Calculated properties

## NaTlUS3 in P21/m
r2SCAN+rVV10 results
U–S nearest-neighbor distance: 2.62 Å
Na–S nearest-neighbor distance: 2.85 Å
Tl–S nearest-neighbor distance: 3.01 Å

## CaPdGa<sub>2</sub>Al<sub>4</sub> in P4/mmm, #123
r²SCAN results
density of electronic states at ε<sub>F</sub>: 0.28 per eV per atom

## La<sub>2</sub>AgGa<sub>7</sub> in P-4m2, #115
r²SCAN results
bulk modulus B<sub>0</sub>: 78 GPa

## MgZr<sub>2</sub>As<sub>2</sub> in P4/mbm, #127
r²SCAN results
E<sub>form</sub>: -0.96 eV atom⁻¹

## Zr4PtN2 in Cmcm
r²SCAN results
ε<sub>1</sub> at 633 nm: 0.79
imaginary dielectric function ε<sub>2</sub>(633 nm): 16

## Y<sub>3</sub>Sc<sub>4</sub>Ir<sub>4</sub> in Immm, #71
r²SCAN results
4d-projected electron count per Y site in the occupied bands: 2.0
Y 4d-band center vs. E<sub>F</sub> (occupied states): -2.55 eV
3d-projected electron count per Sc site in the occupied bands: 1.8
Sc 3d-band center vs. E<sub>F</sub> (occupied states): -2.33 eV
5d-projected electron count per Ir site in the occupied bands: 8.2
Ir 5d-band center vs. E<sub>F</sub> (occupied states): -2.80 eV

## PbTcO4Cl in Pmn21
r2SCAN with spin–orbit coupling results
valence-band spin splitting Δ<sub>v</sub>: 0.00 meV
spin splitting Δ<sub>CB</sub>: 0.00 meV

## BaPt<sub>2</sub>Sn<sub>2</sub> in C2/m, #12
r²SCAN results
main component V<sub>zz</sub> of the EFG tensor at Ba: -13.6 ×10²¹ V/m²
η of the EFG at Ba: 0.34
abs(C<sub>Q</sub>) for Ba: 77.8 MHz
highest NQR transition frequency for Ba: 39.7 MHz
main component V<sub>zz</sub> of the EFG tensor at Sn: 15.0 ×10²¹ V/m²
η of the EFG at Sn: 0.10

## Sr<sub>2</sub>NiGa in R3m, #160
r2SCAN+rVV10 results
ε″ (interband, 3 eV): 3.6
ε″ (interband, 5 eV): 1.8

## MnRhCu<sub>2</sub> in P4/mmm, #123
r²SCAN results
ε<sub>1</sub> at 633 nm: -2.7
imaginary dielectric function ε<sub>2</sub>(633 nm): 32

## LaMg<sub>5</sub>Rh<sub>6</sub> in Cmmm, #65
r²SCAN results
ε<sub>1</sub> at 633 nm: -5.5
imaginary dielectric function ε<sub>2</sub>(633 nm): 19

## La7Ru2Ag2 in Cmmm
r²SCAN results
E<sub>form</sub>: -0.19 eV atom⁻¹

## KTlSn<sub>2</sub>F<sub>6</sub> in C2/c, #15
r²SCAN results
average Bader volume per K atom: 19.5 Å³
average Bader volume per Tl atom: 31.2 Å³
average Bader volume per Sn atom: 24.9 Å³
average Bader volume per F atom: 16.8 Å³

## Sc4RhCu2Ag in R-3m
r²SCAN results
absorption cross section per particle volume (C<sub>abs</sub>/V) for a small sphere immersed in water, 400 to 700 nm: 25 μm²/μm³
absorption cross section per particle volume (C<sub>abs</sub>/V) for a small sphere immersed in water, 700 to 1350 nm: 8.1 μm²/μm³

## K<sub>2</sub>AgAcF<sub>8</sub> in P-1, #2
r²SCAN results
density of states effective mass for electrons: 21 m₀
effective density of states in the conduction band at 300 K: 2.3e+21 cm^-3
E<sub>CB2</sub> − E<sub>CB1</sub>: 4.86 eV
effective hole mass: 35 m₀
valence-band density-of-states effective mass: 22 m₀
effective DOS N<sub>v</sub> (T = 300 K): 2.7e+21 cm^-3

## PdPt<sub>5</sub>Zn<sub>6</sub> in P2/m, #10
r²SCAN results
bare intraband plasma frequency ħω_p: 7.01 eV
lowest principal unscreened plasma frequency: 6.04 eV
lowest plasmon excitation energy: 16.20 eV
plasmonic FOM (−Re ε/Im ε) at 633 nm: 0.38
total solar absorptance of an opaque surface: 34 %
luminous transmittance of a 10 nm thick film: 31 %

## Gd<sub>5</sub>V<sub>2</sub>O<sub>12</sub> in C2, #5
r2SCAN+U shifted to the HSE06 gap results
refractive index along the c axis at 589 nm: 2.11
index of refraction for b-polarized light (589 nm): 2.20
refractive index n at 589 nm for polarisation normal to (100): 2.28

## Hf<sub>4</sub>Te<sub>5</sub>S in C2/m, #12
r2SCAN+rVV10 results
Hf–S nearest-neighbor distance: 2.47 Å
Hf–Te nearest-neighbor distance: 2.84 Å

## Ta<sub>4</sub>AuC<sub>2</sub>As in P-6m2, #187
r²SCAN results
Ta–C nearest-neighbor distance: 2.18 Å
Ta–As nearest-neighbor distance: 2.64 Å
Ta–Au nearest-neighbor distance: 2.87 Å

## Rb4Au2BiSb in Amm2
r2SCAN+rVV10 results
V/N: 37.4 A^3/atom

## Sr<sub>2</sub>Ru<sub>2</sub>Ga<sub>2</sub>C in C2/m, #12
r²SCAN results
absorption cross section per particle volume (C<sub>abs</sub>/V) for a small sphere immersed in water, 400 to 700 nm: 18 μm²/μm³
absorption cross section per particle volume (C<sub>abs</sub>/V) for a small sphere immersed in water, 700 to 1350 nm: 7.7 μm²/μm³

## ZrNi<sub>2</sub>Pd in P4/mmm, #123
r²SCAN results
absorption cross section per particle volume (C<sub>abs</sub>/V) for a small sphere immersed in water, 400 to 700 nm: 7.4 μm²/μm³
absorption cross section per particle volume (C<sub>abs</sub>/V) for a small sphere immersed in water, 700 to 1350 nm: 1.5 μm²/μm³

## Mg8Ag2In in Imm2
r²SCAN results
ε<sub>1</sub> at 633 nm: -28
imaginary dielectric function ε<sub>2</sub>(633 nm): 21

## TlPbNpBr6 in P-31c
r2SCAN+U results
distance to the convex hull: 38 meV/atom
mass density: 5.21 g/cm^3